HfSi2Ge3N8 [C2/m] / hybrid DFT (HSE06) (remark: doubtful: it includes the strain energy of another functional's geometry) / energy relative to the composition-weighted average of Si3Ge3N8 and Hf3Ge3N8 in their R-3m forms 112.4 meV/atom